With r2SCAN-D4//ωB97X-D3(BJ), we obtain for the gas-phase silylation Pt(MeCp)(CH3)3 + SiH2Cl2 → Pt(SiHCl2)(MeCp)(CH3)2 + CH4 (remark: not checked against measurements; DFT didn't confirm the whole path; part of the path wasn't followed, so the barrier may be higher) a singlet TS enthalpy at 298 K with respect to the isolated reactants (step 2 of 2) of 83.7 kJ mol⁻¹. With r2SCAN meta-GGA, we obtain for interstitial P in wurtzite AlN in P63mc (in the lowest form on its migration path) (remark: not checked against measurements) a lowest eigenvalue of the elastic dipole tensor in charge state -1, with the Fermi level at the VBM (positive for lattice expansion) of 20.7 eV, a middle principal elastic dipole moment at charge -1, Fermi level at VBM (sign convention: positive expands the crystal) of 33.1 eV and a largest principal elastic dipole component, q = -1, Fermi level referenced to and set at the VBM (positive sign for lattice dilation) of 33.8 eV. Calculations on the gas-phase reaction [InCl2(OMe)]2 → 2 InCl2(OMe) with a collision-limit estimate on CCSD(T)//PBE0-D3(BJ) (remark: not checked against measurements) yield a maximum possible log10 k∞ at 200 °C, k∞ in s⁻¹ of -6.5, a maximum possible log10 k∞ at 300 °C, k∞ in s⁻¹ of -1.8 and a maximum possible log10 k∞ at 400 °C, k∞ in s⁻¹ of 1.5. Calculations on the gas-phase dissociation Hf(SiCl3)Cl3 → HfCl3 + SiCl3 with PBE0-D3(BJ)//ωB97X-D3(BJ) (remark: not checked against measurements) yield a D_0 of 2.72 eV. With r2SCAN meta-GGA, we obtain for a Zn atom (neighbours O at 1.90, 1.98 and 2.04 Å; H at 1.74 Å; nearest metal Ga at 2.85 Å; 1.74 Å from the defect) at an O vacancy holding one H (charge +1; as H on metal; the missing O was bonded to 2 In and 1 Zn; nearest metals Zn at 1.8 Å, In at 2.1 Å, In at 2.1 Å, Ga at 3.3 Å and Zn at 3.5 Å) in InGaZnO4 (amorphous, quench rate = 3 K/ps) (remark: not checked against measurements; a learned potential made the glass; without the cell's charged background, about 0.2 eV higher per unit of positive charge; with the core hole its sign may differ) a ΔE_B(Zn 1s, initial state) with respect to the pristine-film Zn average of 1.07 eV and an initial-state Zn 1s core-level binding energy shift relative to the same atom in the defect-free structure of 1.01 eV. With DFT-LDA, we obtain for GaN (wurtzite), Sc content 16.7% of cation sites ((0001) film at -1% biaxial strain, one quasi-random Ga40Sc8N48 cell) (remark: not checked against measurements) an electromechanical coupling coefficient k_t² of 2.9 %. With transition-state theory on optB88-vdW//r2SCAN+rVV10, we obtain for RuO4 adsorbed on a full inhibitor layer of thiophene (bound by thiophene → C4H4S*; 2.5 per nm²) on bare Ru(0001) (1.57 nm² cell) (remark: not checked against measurements; with estimated vibrations) an Arrhenius desorption activation energy of the intact molecule at 250 °C of 2.69 eV, a decadic logarithm of the molecular desorption rate constant in s⁻¹ at 150 °C of -14.4, a decadic logarithm of the molecular desorption rate constant in s⁻¹ at 250 °C of -8.2 and a decadic logarithm of the molecular desorption rate constant in s⁻¹ at 350 °C of -4.1. With detailed balance with unit sticking on RPBE//rev-vdW-DF2, we obtain for Al(C2H5)F2 adsorbed on Al-terminated Al3Ta(110) (remark: the same calculation in rev-vdW-DF2 missed its lab check on binding energies) a base-10 logarithm of the desorption rate constant in s⁻¹ at 200 °C of 4.3, a base-10 logarithm of the desorption rate constant in s⁻¹ at 300 °C of 6.7 and a base-10 logarithm of the desorption rate constant in s⁻¹ at 400 °C of 8.3.